Computed values

At the DD-PBE0 on HSE06 geometries level, Tc_Si in β-Si3N4 (P63/m, #176) (charge 0, spin 1/2, about Cs symmetry, nucleus: Tc with 4 N at 1.87 to 2.02 Å, part of the defect and with the most spin) (remark: not checked against measurements) shows a quadrupole coupling constant CQ of ⁹⁹Tc of 34.6 MHz.